Calculated properties

1. Al3InSb2As2 (space group Cmm2): DFT (r2SCAN) harmonic mean of the directional hole effective masses 0.200 mₑ, ΔE_mix vs. P4̄3m Al₃InSb₄ and P4̄3m Al₃InAs₄ 35.43 meV per atom
2. corundum-type indium sesquioxide(0001) surface, 7.3 Å film: DFT (LDA) ionization potential (IP) 7.35 eV [observed: In2O3 (Ia-3): ionisation energy 8.15 eV]
3. Ti₂SeS (space group Imm2, orthorhombic), lead at the titanium position, 1 in 16: DFT (PBE) N(E) within ~0.4 eV of EF 0.501 states/eV per atom
4. Bi4SeTe5, neutral Te vacancy (site 1 of 3) in a sheet, 20-atom cell: DFT (PBE) computed largest energy gap near the Fermi level 0.562 eV, computed E_LUMO − E_HOMO 0.562 eV
5. ScKSTe (space group R3m, rhombohedral), neutral scandium interstitial, 28-atom cell, from the pure elements: PET-OMat-S (machine-learned potential) formation energy E_f 1.96 eV
6. krutaite (copper diselenide), sulfur at the selenium position, 12.5% S: DFT (PBEsol) N(E) within ~0.4 eV of EF 0.561 states/eV per atom
7. low cristobalite (silicon dioxide), (001) facet, 8.8 Å film: MS2 electron affinity χ 4.26 eV [observed: SiO2 (phase not stated): electron affinity 0.9 eV]
8. Ge (space group Ia-3), (110) surface, 7.4 Å film, hydrogen-capped: DFT (PBEsol) ionization potential (IP) 4.45 eV
9. In3GaPAs3 (space group Pmm2), neutral P-on-In antisite (next to 4 As), 32-atom cell, from the pure elements: PBE+D3(BJ) (remark: doubtful: it includes the strain energy of another functional's geometry) formation energy E_f 1.93 eV
10. AlGa2B3N6 (space group Cm), (010) surface, 4.3 Å film: DFT (r2SCAN) ionization potential (IP) 5.11 eV
11. magnesium iridium cobalt boride Mg₂Ir₅CoB₂ (space group P4/mbm, tetragonal): DFT (PBEsol) ρ 14.41 g/cm3, average nearest-neighbour interatomic distance 2.279 Å, unit cell dimension a 9.340 Å, cell parameter along the c axis 2.880 Å, Co–neighbour distance averaged over the 8 closest atoms 2.547 Å
12. cobalt monoaluminide(112̄0) surface (space group P6̄m2, hexagonal), 5.4 Å film: DFT (LDA) (remark: doubtful) spin polarization near EF -40.59 %
13. Zr₂S₃Te (space group P3m1, trigonal), phosphorus at the sulfur position (site 1 of 3), under +3% of biaxial strain in the (0001) plane (on the ordered crystal's own axes), 16.7% P: PBE+D3(BJ) N(E) within ~0.4 eV of EF 0.524 states/eV per atom
14. wurtzite mercuric sulfide(101̄0) surface (space group P6₃mc, hexagonal), 10.8 Å film: DFT (PBEsol) electron affinity χ 5.08 eV
15. sodium scandium zinc nitride NaScZn₄N₄ (space group P2/m, monoclinic), (100) facet, 17.3 Å film: DFT (PBEsol) electron affinity χ 2.94 eV
16. Rb2CaSnCl5Br (space group Amm2): DFT (LDA) (remark: doubtful: the cell and its end members may not have kept one structure) ΔE_mix vs. Cmmm Rb₂Ca₂Cl₅Br and Cmmm Rb₂Sn₂Cl₅Br 13.88 meV per atom
17. sodium manganese phosphide NaMnP (space group P4/nmm, tetragonal), (100) facet, 9.4 Å film: DFT (PBE) average nearest-neighbour interatomic distance 2.496 Å, distance between the top and bottom atomic planes of the slab 7.853 Å, shortest nearest-neighbor distance 2.252 Å
18. WGeSi (space group C2/m, monoclinic): PET-OMAD-S (machine-learned potential) lowest Γ-point phonon frequency excluding acoustic modes (imaginary reported as negative) 122.4 cm^-1
19. In-Bi compound In₇Bi (space group P6̄m2, hexagonal): MACE-MPA-0 (machine-learned potential) modulus of rigidity (Hill average) 2.02 GPa, Young's modulus (Voigt–Reuss–Hill average) 5.92 GPa, C11 32.65 GPa, C12 30.73 GPa, C13 26.23 GPa, C33 46.00 GPa
20. tantalum niobium carbide Ta₂NbC₃ (space group I4/mmm, tetragonal): DFT (LDA) N(E) within ~0.2 eV of EF 0.288 states/eV per atom
21. zirconium tantalum carbide ZrTaC₂ (space group R3̄m, rhombohedral): DFT (LDA) N(E) within ~0.4 eV of EF 0.285 states/eV per atom
22. V3S4 (space group P63/m), (0001) surface, 8.0 Å film: vdW-DF (remark: doubtful: it includes the strain energy of another functional's geometry) surface energy γ 0.96 J/m^2
23. yttrium hafnium carbide YHfC₄ (space group Pmmm, orthorhombic), calcium at the yttrium position, 16.7% Ca: PW91 N(E) within ~0.4 eV of EF 0.213 states/eV per atom
24. MgY2 (space group R32): DFT (PBEsol) unit cell dimension a 5.913 Å, cell parameter along the c axis 16.76 Å